[r2SCAN] Ag1 Fe1 O4 (I-4, #82), on the lattice of RuAgO4 (remark: doubtful: it relaxed to a cell whose proportions differ from the given one's by over 8%): DOS near EF (about ±0.2 eV) = 0.475 states/eV per atom, spin polarization near the Fermi level = 82.71 %, largest local magnetic moment (spin contribution) = 1.019 Bohr magnetons
[r2SCAN] ordered In₀.₂Al₀.₈Sb₀.₄P₀.₆ (Cm, #8): mean atomic volume = 25 Å³/atom
[PBEsol] ordered W₀.₇₅Mo₀.₂₅ (Pm-3n, #223): DOS near EF (about ±0.2 eV) = 0.350 states/eV per atom, polycrystalline shear modulus in the Voigt-Reuss-Hill approximation = 136.8 GPa, isotropic Young's modulus in the Voigt–Reuss–Hill (VRH) scheme = 357.7 GPa, elastic constant C11 = 615.7 GPa, elastic constant C12 = 156.3 GPa, elastic constant C44 = 95.41 GPa
[optB88-vdW] Te1 V2 (P4/nmm, #129): heat of formation = -0.1 eV per atom
[r2SCAN] La1 O3 Sc1 (P2₁/m, #11) (remark: without LO-TO splitting): highest Γ-point phonon frequency = 608 1/cm
[HSEsol] As5 Ga6 In1 Sb2 (Imm2, #44), +2% biaxial strain in the (001) plane: calculated E_gap = 0.5 eV
[PBEsol] Cr1 Nb5 (Cmmm, #65): mean atomic volume = 16 Å³/atom
[PBEsol] Ba3Al2MoO9 (P-3m1), at 2 GPa: minimum optical phonon frequency ω_min at the Γ point (imaginary modes negative) = 115.4 1/cm
[PBEsol] C1 N5 Ti4 V2 (P3m1, #156): heat of formation = -1.4 eV per atom
[LDA] Mg2 O1 S1 (Cmmm, #65), +5.4% shear strain between [010] and [100]: energy difference ΔE with respect to the unstrained lattice = 1.771 meV atom⁻¹, shear component of the stress tensor = 0.641 GPa
[SevenNet-0 (machine-learned potential)] ordered PbS₀.₂₅Se₀.₅Te₀.₂₅ (Cmmm, #65): mean atomic volume = 31 Å³/atom
[PBEsol] Ir5 Mo1 (Cmmm, #65) (remark: without LO-TO splitting): highest Γ-point phonon frequency = 230 1/cm
[PET-OMat-S (machine-learned potential)] Co4Ga3Ge (P4/mmm): polycrystalline shear modulus in the Voigt-Reuss-Hill approximation = 45.47 GPa, isotropic Young's modulus in the Voigt–Reuss–Hill (VRH) scheme = 124.7 GPa, elastic constant C11 = 195.4 GPa, elastic constant C12 = 143.4 GPa, elastic constant C13 = 147.7 GPa, elastic constant C33 = 186.2 GPa
[HSE12+SOC] Hf4 In1 Nb4 Zn1 (Cmmm, #65): DOS near EF (about ±0.4 eV) = 0.710 states/eV per atom, alloy formation enthalpy from the I4/mmm parent compounds Hf₂Nb₂In and Hf₂Nb₂Zn = 3.694 meV atom⁻¹
[r2SCAN] CdGaAlSTeSe2 (P1): mass per unit volume = 4.615 g/cc, mean nearest-neighbour distance = 2.407 Å, unit cell dimension a = 5.849 Å, b-axis length = 5.916 Å, cell length c = 6.754 Å, average bond length from Se to its 3 closest atoms = 2.500 Å
[HSE06] ordered Cd₀.₂₅Zn₀.₇₅Se₀.₅Te₀.₅ (Cm, #8), +3.6% biaxial strain in the (001) plane: unit cell dimension a = 16.36 Å, b-axis length = 4.413 Å, cell length c = 7.281 Å, mass per unit volume = 5.264 g/cc, mean nearest-neighbour distance = 2.565 Å, shortest Cd–neighbor distance in the first coordination shell = 2.687 Å
[PET-OMAD-S (machine-learned potential)] ordered PdNi₂Zn₀.₅Cd₂.₅ (I4/mmm, #139): minimum optical phonon frequency ω_min at the Γ point (imaginary modes negative) = 73.04 1/cm
[PBEsol] Ba1 S2 Sn1 (Pm, #6): compression modulus = 42 GPa
[LAK] Mo3 Ta1 W1 (I4mm, #107): mean atomic volume = 17 Å³/atom
[r2SCAN] Hg2Zn3S2Te3 (Imm2), -2% uniaxial strain along [100]: largest Te–ligand distance in the first coordination shell = 2.798 Å, average transverse strain = 0.617 %
[PET-OMat-S (machine-learned potential)] CaGa2Te4 (Cccm): compression modulus = 23 GPa
[r²SCAN+rVV10] Ag2 S4 W1 (I-42m, #121), on the lattice of Ag2WSe4 (remark: without LO-TO splitting): highest Γ-point phonon frequency = 448 1/cm
[N12] Cd1 Nb1 Ni6 (P4/mmm, #123): calculated E_gap = 0.0 eV
[HSE06] Cu2 Li1 S4 Sb1 (I-42m, #121): compression modulus = 52 GPa
[PBEsol] Nb1 Ni1 Ti2 (P4/mmm, #123): unit cell dimension a = 3.092 Å, cell length c = 6.236 Å, mass per unit volume = 6.887 g/cc, mean nearest-neighbour distance = 2.658 Å
[HSE06] Ag3 Ca1 Ga1 (I4mm, #107): DOS near EF (about ±0.2 eV) = 0.336 states/eV per atom
[PBEsol] Al1 Co2 Mn1 (P4/mmm, #123): compression modulus = 212 GPa
[HSE06] Nb1 S4 Sc1 (P2/c, #13): calculated E_gap = 1.0 eV
[PBEsol] Si7C (Amm2), -3% biaxial strain in the (010) plane, other dimensions held: DOS near EF (about ±0.2 eV) = 0.149 states/eV per atom, energy difference ΔE with respect to the unstrained lattice = 22.64 meV atom⁻¹, half-trace of the in-plane stress tensor (compression negative) = -7.246 GPa
[r2SCAN] ordered Mg₀.₅Cd₀.₅S (I-42d, #122): mass per unit volume = 3.479 g/cc, mean nearest-neighbour distance = 2.471 Å, unit cell dimension a = 5.764 Å, cell length c = 11.54 Å, average S-site bond length (4 nearest neighbors) = 2.498 Å
[PBEsol] Cd2 I1 Sb1 (I-42d, #122): polycrystalline shear modulus in the Voigt-Reuss-Hill approximation = 8.66 GPa, isotropic Young's modulus in the Voigt–Reuss–Hill (VRH) scheme = 23.57 GPa, elastic constant C11 = 32.88 GPa, elastic constant C12 = 25.36 GPa, elastic constant C13 = 24.27 GPa, elastic constant C33 = 40.35 GPa
[TM] NaBaAgPbSe4 (I-4): calculated E_gap = 0.5 eV